PdNiSi2 in Pmn21, using the PdNiGe2 cell parameters by SCAN => density of states N(E) averaged over approximately E_F ± 0.2 eV 0.298 states/eV per atom